DFT results

PET-OMAD-S (machine-learned potential) run on Al8N4AsP3 (Cm) finished: formation enthalpy = -0.75 eV per atom
MEAM (force field) run on Fe2Mn (Immm) (remark: not the ground state) finished: bulk modulus B_0 = 148 GPa
hybrid DFT (HSE06) run on Co4NiPt4Cu (Cm), pressure: 3 GPa finished: calculated bandgap energy = 0.00 eV
PET-MAD-S 1.6 (machine-learned potential) run on BaLiBiTe3 (P2_1/m) finished: lowest ω_opt(Γ) (< 0 if imaginary) = 29.73 cm⁻¹
hybrid DFT (HSE06) run on TaCoPd6 (P-6m2) finished: net magnetic moment μ = 0.31 μB per atom
WC run on Rh3Ni3Cu2Al8 (P4/mmm) finished: density of states within about 0.4 eV of the Fermi energy = 0.383 states/eV per atom
SevenNet-0 (machine-learned potential) run on TiLiAu (I4mm) (remark: not the ground state) finished: formation enthalpy = -0.26 eV per atom
vdW-DF-cx run on Ba2MnB2O6 (C2/m), ↑↓↑↓ spin stacking of (001) planes finished: net magnetic moment μ = 0.00 μB per atom
DFT (r2SCAN) run on Nb5Pt3 (P-4m2) finished: density ρ = 12.93 g/cm³, average nearest-neighbour interatomic distance = 2.624 Å, cell parameter a = 5.083 Å, lattice parameter c = 5.219 Å, d_avg (Nb site to first-shell neighbours) = 2.631 Å
DFT (PBEsol) run on MnFe4Co2Pd (I4/mmm) finished: formation enthalpy = 0.12 eV per atom
DFT (PBEsol) run on Sr3PtAl2InSn2 (Amm2) finished: density of states within about 0.2 eV of the Fermi energy = 0.410 states/eV per atom
EAM (force field) run on TiCu6Al (Pmm2) (remark: doubtful: it relaxed to a cell whose proportions differ from the given one's by over 8%) finished: cell volume per atom = 13.4 A^3/atom
r2SCAN0 run on C4H6O2S2 (P-1) finished: calculated bandgap energy = 4.79 eV
DFT (PBEsol) run on ScAgNiGa (P6_3mc) finished: density of states within about 0.2 eV of the Fermi energy = 0.561 states/eV per atom
DFT (r2SCAN) run on PtPd2Al (Fmmm), -1% uniaxial strain parallel to [100] finished: cell volume per atom = 14.7 A^3/atom
PBEsol+DMFT run on PbCu2O3 (Pmmn) finished: largest paramagnetic-state d-shell local moment at long times = 0.790 μ_B, max. d-shell μ_inst = 0.923 μ_B
rMS-RPBEl run on MoSn4S10 (P-3m1) finished: density of states within about 0.4 eV of the Fermi energy = 0.176 states/eV per atom
PBE+U run on Mn2FeF9 (C2/c) finished: cell volume per atom = 15.8 A^3/atom
HISS run on TlInF6 (R-3) finished: calculated bandgap energy = 5.59 eV
SevenNet-0 (machine-learned potential) run on MnRh2Cu6 (C2/m) finished: cell volume per atom = 12.7 A^3/atom
r2SCAN+D3(BJ) run on SnS2 (P-6m2) finished: cell volume per atom = 23.5 A^3/atom
DFT (PBEsol) run on RuGe2 (I4/mcm) finished: Θ_D (elastic) = 406.1 K
hybrid DFT (HSE06) run on Fe2Al3Ga (Fd-3m), same cell size and shape as Fe2Al3Si finished: calculated bandgap energy = 0.00 eV
PET-OMat-S+D3(BJ) (machine-learned potential) run on KSrHgSb (P-43m) finished: bulk modulus B_0 = 25 GPa
PBEsol+DMFT run on Nb7Rh6 (R-3m) finished: largest paramagnetic-state d-shell local moment at long times = 0.172 μ_B, max. d-shell μ_inst = 1.756 μ_B, quasiparticle mass enhancement = 1.128
MACE-MPA-0 (machine-learned potential) run on Hf4AuAsO2 (P-6m2) finished: cell volume per atom = 15.9 A^3/atom
r2SCAN-L run on YbPt3B2 (P6/mmm) finished: formation enthalpy = -0.62 eV per atom
HSE06+D3 run on CdN3 (P21/c) finished: cell parameter a = 3.798 Å, b-axis lattice constant = 11.02 Å, lattice parameter c = 6.244 Å, density ρ = 4.155 g/cm³, average nearest-neighbour interatomic distance = 1.460 Å, conventional unit-cell parameter β = 109.1 °
SG4 run on Pd5AuSn3 (P6_3/mcm) finished: density of states within about 0.4 eV of the Fermi energy = 0.349 states/eV per atom
DFT (PBEsol) run on MgCd2Zn3S6 (P3m1), (11-20) biaxial strain, ε = +2% finished: m_e* = 0.16 m_e
RPA@r2SCAN run on MgTlO6I (P312) finished: formation enthalpy = -1.09 eV per atom
DFT (r2SCAN) run on L12 MnPt3 finished: Θ_D (elastic) = 314.1 K